Calculated properties

We ran r2SCAN+rVV10 on CoCl3 (C2/m) and found that its shortest distance from Co to another atom is 2.235 Å.